Calculated properties

* α-cristobalite SiO2(101) with 4.9 single silanols per nm², band of the umbrella of CH3 bonded to Mo (one mode per cell) at the reacting site after the step O-MoCl4* + AlMe3 → O-MoMeCl3* + AlMe2Cl (earlier: MoCl5 binds at O-H and loses Cl as HCl), 1.6 nm² cell: rev-vdW-DF2 (remark: not checked against measurements; the product may have lower forms) infrared intensity I⊥ (per cell, field perpendicular to the surface plane) 5.0 km/mol